transition-state theory on r2SCAN-D4//PBE0-D3(BJ) run on gas-phase reaction TiCl4 + NH3 → TiCl3(NH2) + HCl (remark: not checked against measurements; the barrier from the reactants' complex may be much higher) finished: log10 of the rate per molecule in s⁻¹ under 100 Pa of the co-reactant (200 °C) = -4.4, log10 of the rate per molecule in s⁻¹ under 100 Pa of the co-reactant (300 °C) = -3.1, log10 of the rate per molecule in s⁻¹ under 100 Pa of the co-reactant (400 °C) = -2.1